At the r²SCAN on HSE06 geometries level, the N-Y pair (N(O)–Y(Zr)) in baddeleyite (zirconia) (charge +1, spin 1/2, on the O site with 3 Zr at a mean 2.09 Å, about C1 symmetry, nucleus: Zr with 7 O at 2.07 to 2.32 Å, 3.19 Å from the atom with the most spin) (remark: the isotropic part lacks core polarization; in a test radical the isotropic part was over 25% off the all-electron value) shows an axial ⁹¹Zr hyperfine coupling b (A∥ = a + 2b) of -1.84 MHz.